Computed values

DD-PBE0 predicts that diffusion of the O self-interstitial along the (100) twin boundary in monoclinic HfO2 (charge -2) (remark: the same calculation in r2SCAN missed its lab check; no finite-size charge correction) has a migration barrier (along [010]) of 0.61 eV, a migration barrier (along [001]) of 0.22 eV and a migration barrier in the easiest direction minus the bulk's of -0.02 eV. r2SCAN on r2SCAN+rVV10 geometries predicts that a surface Zr atom (bonded to 6 O, and to C of the adsorbate; 0.8 Å below the adsorbate-free surface's top heavy atom) beside intact adsorbed InMe3 on clean (1̄11) face of ZrO₂ in the monoclinic phase (coverage 0.75 per nm²) has a Bader charge of Zr (ground state) of 2.64 e and a Bader charge of Zr (with the core hole, counting its charge) of 2.65 e. r2SCAN+rVV10 predicts that a 5-atom Nb cluster on α-cristobalite SiO2(101) with 4.9 F per nm² (lowest heaped or upright form) has a shortest Nb-Nb distance within the cluster of 2.36 Å, a shortest distance to a surface O atom of 2.27 Å, a net Bader charge on the cluster of 1.30 e, a net Hirshfeld spin moment on the cluster of 1.0 μB and an adhesion energy against the free cluster frozen in this shape (positive if bound) of 2.53 eV. PBEsol on HSE06 geometries gives yttrium at the zirconium position in ordered Hf₀.₅Zr₀.₅O₂ (Pc, no. 7) (polar orthorhombic phase, Hf and Zr in alternate (001) planes, charge +1, spin 1, about C1 symmetry, nucleus: Zr with 7 O at 2.08 to 2.19 Å, 2.13 Å from the atom with the most spin) (remark: a lower, rearranged state exists) a quadrupole coupling eQVzz/h of ⁹¹Zr of 8.50 MHz and a net spin on the atom (in its Voronoi cell) of -0.017 electrons. PBEsol gives Sn_3 on bare wz-ZnO(101̄0) (unreacted with the surface) (remark: the same calculation in r2SCAN+rVV10 missed its lab check) an energy of the heaped or upright form less the flat-lying form of 1.44 eV. DD-PBE0 on HSE06 geometries gives a defect pair of germanium at the aluminum position and chlorine at the oxygen position in sapphire (Al₂O₃) (charge +1, spin 1/2, about C1 symmetry, nucleus: Al with 5 O at 1.77 to 2.02 Å and 1 Cl at 2.12 Å, 4.07 Å from the atom with the most spin) (remark: this charge is never the stable one) a quadrupole coupling eQVzz/h of ²⁷Al of -5.37 MHz and a net spin on the atom (in its Voronoi cell) of 0.004 electrons. r2SCAN predicts that a Ga atom (bonded to 4 O; 3.16 Å from the defect) at an O vacancy holding one H (charge -1; as H on metal; the missing O was bonded to 2 Ga and 1 Zn; nearest metals Ga at 1.6 Å, Zn at 1.7 Å, Ga at 1.9 Å, Ga at 2.9 Å and Zn at 3.4 Å) in a-In–Ga–Zn–O with cation ratio In:Ga:Zn = 1:3:2 (remark: not checked against measurements; a learned potential made the glass; it may ionize in a larger cell; metals trap two of the electrons, and in HSE06 such forms are almost never as stable as charge +1; without the cell's charged background, about 0.2 eV higher per unit of positive charge; with the core hole its sign may differ) has an initial-state Ga 1s binding-energy shift (relative to its element's mean in the defect-free film) of 0.08 eV and an initial-state Ga 1s binding-energy shift (relative to the same atom without the defect) of -0.01 eV. HSE06 on r2SCAN geometries gives a Ga atom (bonded to 5 O; to 4 O without the defect; 3.78 Å from the defect) at interstitial H (charge -1; as a hydroxyl; nearest metals Ga at 2.5 Å, Ga at 2.5 Å, Ga at 2.8 Å, Ga at 2.9 Å and Ga at 3.1 Å) in Ga₂O₃ with an amorphous structure (remark: such values missed their lab check; a learned potential made the glass; metals trap two of the electrons) a quadrupole coupling C_Q of ⁷¹Ga of 18.7 MHz.